Simulation summary

We ran DFT-r2SCAN on interstitial He in Ni2Si3 [P63/mmc] and found that its single-atom helium binding energy in the host is -2.09 eV, its relaxation volume of one He interstitial is 4.0 Å^3 and its ΔM_tot of the cell on adding one He atom is 0.00 μB.

When helium at an interstitial site (He_i) in Cu4Ge [I4/m] is calculated with DFT-r2SCAN, the single-atom helium binding energy in the host is -3.54 eV, the relaxation volume of one He interstitial is 13.5 Å^3 and the ΔM_tot of the cell on adding one He atom is 0.00 μB.

We ran DFT-r2SCAN on helium at an interstitial site (He_i) in HfTi5C4 [C2/m] and found that its single-atom helium binding energy in the host is -2.22 eV, its relaxation volume of one He interstitial is 3.7 Å^3 and its ΔM_tot of the cell on adding one He atom is 0.00 μB.

We ran DFT-r2SCAN on helium at an interstitial site (He_i) in SnGe7 [P-43m] and found that its single-atom helium binding energy in the host is -0.78 eV, its relaxation volume of one He interstitial is 4.3 Å^3 and its ΔM_tot of the cell on adding one He atom is 0.00 μB.

When helium at an interstitial site (He_i) in Zr5Al3N [P63/mcm] is calculated with DFT-r2SCAN (remark: in a cell of 18 atoms), the single-atom helium binding energy in the host is -2.51 eV and the relaxation volume of one He interstitial is 6.2 Å^3.

When helium at an interstitial site (He_i) in Zr3Cu3O [Fd-3m] is calculated with DFT-r2SCAN (remark: in a cell of 28 atoms), the single-atom helium binding energy in the host is -2.35 eV and the relaxation volume of one He interstitial is 2.6 Å^3.

We ran DFT-r2SCAN on interstitial He in Cr5N6 [P63/mcm] and found that its single-atom helium binding energy in the host is -1.31 eV, its relaxation volume of one He interstitial is 2.8 Å^3 and its ΔM_tot of the cell on adding one He atom is 0.00 μB.

When helium at an interstitial site (He_i) in Ta11V4 [P42/mnm] is calculated with DFT-r2SCAN, the single-atom helium binding energy in the host is -3.29 eV, the relaxation volume of one He interstitial is 5.4 Å^3 and the ΔM_tot of the cell on adding one He atom is 0.00 μB.

We ran DFT-r2SCAN on helium at an interstitial site (He_i) in tetragonal gadolinium molybdate and found that its single-atom helium binding energy in the host is 0.00 eV, its relaxation volume of one He interstitial is 0.4 Å^3 and its ΔM_tot of the cell on adding one He atom is 0.00 μB.

We ran DFT-r2SCAN on interstitial He in Ta4AlC3 [P63/mmc] and found that its single-atom helium binding energy in the host is -3.43 eV, its relaxation volume of one He interstitial is 5.6 Å^3 and its ΔM_tot of the cell on adding one He atom is 0.00 μB.

We ran DFT-r2SCAN on helium at an interstitial site (He_i) in Sc5Ni4Si6 [Immm] and found that its single-atom helium binding energy in the host is -1.75 eV, its relaxation volume of one He interstitial is 4.5 Å^3 and its ΔM_tot of the cell on adding one He atom is 0.00 μB.

When helium at an interstitial site (He_i) in lead(II) zirconate [Pbam] is calculated with DFT-r2SCAN, the single-atom helium binding energy in the host is -1.12 eV, the relaxation volume of one He interstitial is 7.7 Å^3 and the ΔM_tot of the cell on adding one He atom is 0.00 μB.